Simulation summary

With HISS, we obtain for Nb2Ta3TiC3 (P3m1) a mean density of states in a window of roughly ±0.4 eV centred on E_F of 0.293 states/eV per atom.
Calculations on NbCs2Br2I4 (I4/mmm) with LDA yield a mean density of states in a window of roughly ±0.4 eV centred on E_F of 0.791 states/eV per atom.